[r2SCAN+rVV10] RbK3Na2As2 (P3m1): electron effective mass mn* (density of states) = 0.15 mₑ, effective density of states in the conduction band at 300 K = 1.5e+18 cm⁻³, energy separation between the two lowest conduction bands = 2.08 eV, effective mass of holes = 2.8 mₑ, effective hole mass for density of states calculations = 4.3 mₑ, hole effective density of states (Nv) at 300 K = 2.2e+20 cm⁻³